First-principles data

* Ge(001)/VIr$_3$ interface: r2SCAN with HSE06 band edges (remark: this method failed its lab check) φ$_{Bn}$ 0.62 eV, φ$_{Bp}$ 0.03 eV
* Ni(111) deposited on baddeleyite-structured HfO$_2$(111): r2SCAN+rVV10 with HSE06 band edges φ$_{Bn}$ 2.00 eV [experiment: Ni on HfO2: Schottky barrier for electrons 3.4 eV (ALD film on (100) Si, internal photoemission)]
* Si→P substitution at the NiSi(001)/Si(001) junction interface, 2D concentration of 1.12×10¹⁴ atoms per cm²: hybrid DFT (HSE06) (remark: an idealized interface; the same calculation in r2SCAN failed its lab check) n-type SBH 0.73 eV, valence-band Schottky barrier 0.42 eV
* Sn in place of Si at the interface of MoSi2(110) on Si(001), 1.12×10¹⁴ per cm²: hybrid DFT (HSE06) (remark: an idealized interface; the same calculation in r2SCAN failed its lab check) n-type SBH 0.80 eV, valence-band Schottky barrier 0.35 eV
* Fm-3m ZrB12(110) on R-3c LaAlO3(11-20): r2SCAN+rVV10 with HSE06 band edges (remark: this method failed a lab check: a barrier's change between two metals on one substrate) φ$_{Bn}$ 1.32 eV, φ$_{Bp}$ 3.93 eV
* hexagonal NbN(10-11) contact to hexagonal CdS(10-10): r2SCAN+rVV10 with HSE06 band edges (remark: this method failed a lab check: a barrier's change between two metals on one substrate) φ$_{Bn}$ 0.09 eV, φ$_{Bp}$ 2.11 eV
* InP(001)/ScSb interface: r2SCAN with HSE06 band edges (remark: this method failed its lab check) φ$_{Bn}$ -0.16 eV, φ$_{Bp}$ 1.50 eV
* Ti$_{0.6}$Hf$_{0.4}$O$_2$/GaSb: r2SCAN with hybrid band edges (remark: a learned potential made the glass; this method failed its lab check) electron injection barrier 0.994 eV, hole injection barrier 3.404 eV
* GaN(000-1)/FeGe interface: r2SCAN with HSE06 band edges (remark: this method failed its lab check) φ$_{Bn}$ 0.12 eV, φ$_{Bp}$ 3.04 eV
* Ge(111)/ScIr$_2$ interface: r2SCAN with HSE06 band edges (remark: this method failed its lab check) φ$_{Bn}$ 0.51 eV, φ$_{Bp}$ 0.14 eV
* Pt(111) contact to TiS$_2$(0001): r2SCAN+rVV10 with HSE06 band edges (remark: this method failed a lab check: a barrier's change between two metals on one substrate) φ$_{Bn}$ 0.28 eV, φ$_{Bp}$ 0.34 eV
* NbAs(001) contact to Ge$_2$ON$_2$(010): r2SCAN+rVV10 with HSE06 band edges (remark: this method failed a lab check: a barrier's change between two metals on one substrate) φ$_{Bn}$ 2.12 eV, φ$_{Bp}$ 2.34 eV
* RuB$_2$(001) contact to AlN(11-20): r2SCAN+rVV10 with HSE06 band edges (remark: this method failed a lab check: a barrier's change between two metals on one substrate) φ$_{Bn}$ 3.06 eV, φ$_{Bp}$ 2.58 eV
* Ta(110) deposited on LaScO$_3$(001): r2SCAN+rVV10 with HSE06 band edges φ$_{Bn}$ 1.86 eV
* Pnma Nb2C(100) on P-3m1 MgAl2C2(10-11): r2SCAN+rVV10 with HSE06 band edges (remark: this method failed a lab check: a barrier's change between two metals on one substrate) φ$_{Bn}$ 1.38 eV, φ$_{Bp}$ 1.15 eV
* HgIn(11-20) contact to cubic CdS(100): r2SCAN+rVV10 with HSE06 band edges (remark: this method failed a lab check: a barrier's change between two metals on one substrate) φ$_{Bn}$ 0.23 eV, φ$_{Bp}$ 1.88 eV
* Eu on Si(001): r2SCAN with HSE06 band edges φ$_{Bn}$ 0.14 eV, φ$_{Bp}$ 0.98 eV
* 3C-SiC(001)/TiN interface: r2SCAN with HSE06 band edges (remark: this method failed its lab check) φ$_{Bn}$ -0.04 eV, φ$_{Bp}$ 2.26 eV
* ZnO(000-1)/LaPt$_2$ interface: r2SCAN with HSE06 band edges (remark: this method failed its lab check) φ$_{Bn}$ -0.02 eV, φ$_{Bp}$ 2.52 eV
* P63/mmc PtSb(10-10) on P6322 SrTa4O11(11-20): r2SCAN+rVV10 with HSE06 band edges (remark: this method failed a lab check: a barrier's change between two metals on one substrate) φ$_{Bn}$ 1.94 eV, φ$_{Bp}$ 2.97 eV
* HfPd3 on β-Ga2O3(100): r2SCAN with HSE06 band edges (remark: this method failed its lab check) φ$_{Bn}$ 0.50 eV, φ$_{Bp}$ 3.68 eV
* Tl(0001) deposited on BaWO$_4$(001): r2SCAN+rVV10 with HSE06 band edges φ$_{Bn}$ 1.74 eV
* InAlAs$_2$(001)/Ti$_2$N interface: r2SCAN with HSE06 band edges (remark: this method failed its lab check) φ$_{Bn}$ 0.50 eV, φ$_{Bp}$ 0.86 eV
* NiSi$_2$(110) contact to AlN(11-20): r2SCAN+rVV10 with HSE06 band edges (remark: this method failed a lab check: a barrier's change between two metals on one substrate) φ$_{Bn}$ 1.94 eV, φ$_{Bp}$ 3.70 eV
* Pt(001) deposited on BeAl$_2$O$_4$(100): r2SCAN+rVV10 with HSE06 band edges φ$_{Bn}$ 5.55 eV
* GaN(0001)/MgAu interface: r2SCAN with HSE06 band edges (remark: this method failed its lab check) φ$_{Bn}$ 1.37 eV, φ$_{Bp}$ 1.78 eV
* Ni(111) on WO3(001) (monoclinic tungsten trioxide structure): r2SCAN+rVV10 with HSE06 band edges φ$_{Bn}$ 0.21 eV
* Si(111)/IrSn interface: r2SCAN with HSE06 band edges (remark: this method failed its lab check) φ$_{Bn}$ 0.55 eV, φ$_{Bp}$ 0.57 eV
* Cu$_3$Sn(001) contact to SrZn$_2$P$_2$(10-11): r2SCAN+rVV10 with HSE06 band edges (remark: this method failed a lab check: a barrier's change between two metals on one substrate) φ$_{Bn}$ 1.14 eV, φ$_{Bp}$ 0.30 eV
* NiSi(001) contact to SrSe(100): r2SCAN+rVV10 with HSE06 band edges (remark: this method failed a lab check: a barrier's change between two metals on one substrate) φ$_{Bn}$ 0.69 eV, φ$_{Bp}$ 2.25 eV
* ScB$_2$(10-11) contact to CaS(100): r2SCAN+rVV10 with HSE06 band edges (remark: this method failed a lab check: a barrier's change between two metals on one substrate) φ$_{Bn}$ 0.27 eV, φ$_{Bp}$ 3.13 eV
* 1L GaSe on a Pd(110) electrode: r2SCAN+rVV10 with HSE06 band edges (remark: this method failed a lab check: a barrier's change between two contacts, against spectra) φ$_{Bn}$ 1.181 eV, φ$_{Bp}$ 1.807 eV